Calculated properties

Calculations on the reaction Al* + 3 F* + 2 CH4(g) → Al vacancy + AlF(CH3)2(g) + 2 HF(g) at a top Al atom (originally bonded to 3 O and 3 F) on fluorinated α-phase Al₂O₃(0001) with 15.3 F per square nanometre (A = 1.37 nm² per surface cell) with rev-vdW-DF2//r²SCAN+rVV10 (remark: r2SCAN+rVV10 missed its lab check on which materials etch) yield an overall reaction energy per removed atom of 7.64 eV.
Calculations on the etch reaction ZrF4(s) + 3 HBr(g) → ZrFBr3(g) + 3 HF(g) of periodic bulk crystal of ZrF₄ (C2/c) with rev-vdW-DF2//r²SCAN+rVV10 (remark: only r2SCAN+rVV10 has a lab check's verdict) yield an overall reaction energy per removed atom of 2.55 eV.
Calculations on the etch reaction AlF3(s) + HBr(g) → AlF2Br(g) + HF(g) of periodic bulk crystal of AlF₃ (R-3c) with ωB97M-V//r²SCAN+rVV10 (remark: only r2SCAN+rVV10 has a lab check's verdict) yield an overall reaction energy per removed atom of 3.47 eV.
Calculations on the reaction Hf* + 4 F* + 2 Ga(NMe2)3(g) → Hf vacancy + HfF2(NMe2)2(g) + 2 GaF(NMe2)2(g) at a top Hf atom (originally bonded to 5 F and 1 O) on amorphous HfO₂ with 6.7 F/nm² (A = 1.19 nm² per surface cell) with ωB97M-V//r²SCAN+rVV10 (remark: r2SCAN+rVV10 missed its lab check on which materials etch; one patch of a glass that a learned potential made; the surface is metastable, as it has a lower form) yield an overall reaction energy per removed atom of 5.34 eV.
With r²SCAN+rVV10, we obtain for the reaction In* + 3 F* + CH3OH(g) → In vacancy + InF2(OCH3)(g) + HF(g) at a top In atom (originally bonded to 3 O and 3 F) on fluorinated (111) facet of bixbyite In₂O₃ carrying 3.4 F per square nanometre (A = 1.78 nm² per surface cell) (remark: this method missed its lab check on which materials etch) an overall reaction energy per removed atom of 6.94 eV.
Calculations on the reaction Zr* + 4 F* + 2 Hdmae(g) → Zr vacancy + ZrF2(dmae)2(g) + 2 HF(g) (dmae = 2-dimethylaminoethoxide) at a top Zr atom (originally bonded to 6 F) on (100) surface of β-ZrF₄ (A = 1.54 nm² per surface cell) with HSE06-D3(BJ)//r²SCAN+rVV10 (remark: r2SCAN+rVV10 missed its lab check on which materials etch) yield an overall reaction energy per removed atom of 2.89 eV.